Simulation summary

According to r2SCAN+rVV10, rhombohedral Ge2Se3 (R-3m) has a heat of formation of -0.20 eV atom⁻¹.
According to LDA, orthorhombic CsKNa2C4 (Pmm2) (remark: doubtful: it includes the strain energy of another functional's geometry) has a heat of formation of 0.33 eV atom⁻¹.
According to LDA, Mg3IrAu2 (P4/mmm) (remark: doubtful: it includes the strain energy of another functional's geometry) has a heat of formation of -0.52 eV atom⁻¹.
At the GGA-PBEsol level, tetragonal Mg4AuTl (I422) shows a heat of formation of -0.17 eV atom⁻¹.
At the AM05 level, FeCo2Pd (P4mm) shows a heat of formation of 0.03 eV atom⁻¹.
At the LAK level, orthorhombic VW2C2N (Amm2) (remark: doubtful: it includes the strain energy of another functional's geometry) shows a heat of formation of -0.39 eV atom⁻¹.
According to r2SCAN-L, rhombohedral ZrSi3CGe3 (R3m) (remark: doubtful: it includes the strain energy of another functional's geometry) has a heat of formation of -0.01 eV atom⁻¹.
At the r²SCAN level, WNbGeSi3 (Cm) shows a heat of formation of -0.29 eV atom⁻¹.
According to r²SCAN, rhombohedral MoB3 (R-3m) has a heat of formation of -0.34 eV atom⁻¹.
At the PET-OMat-S (machine-learned potential) level, rhombohedral In4GaP2As3 (R3m) shows a heat of formation of -0.24 eV atom⁻¹.
At the r²SCAN level, CaGeTe2 (R-3m) shows a heat of formation of -0.89 eV atom⁻¹.
According to LDA, rhombohedral ZnSnCl6 (R-3) has a heat of formation of -1.13 eV atom⁻¹.
At the vdW-DF3-opt1 level, cubic Y3ScP4 (Pm-3m) shows a heat of formation of -1.66 eV atom⁻¹.
At the AM05 level, GaAl3PAs3 (R3m) (remark: doubtful: it includes the strain energy of another functional's geometry) shows a heat of formation of -0.40 eV atom⁻¹.
At the GGA-PBEsol level, triclinic Zn2SnSiSbP3 (P1) shows a heat of formation of -0.15 eV atom⁻¹.
At the r²SCAN level, AuGeAs (P3m1) shows a heat of formation of 0.13 eV atom⁻¹.